{"formula": "monoclinic indium(III) oxide", "sg": "C2/m, No. 12", "case": "biaxial ε∥ = +1%, (100) plane", "xc": "r2SCAN", "distance from In to its farthest first-shell neighbor [Å]": 2.336, "εzz (z normal to the (100) plane) [%]": -0.903}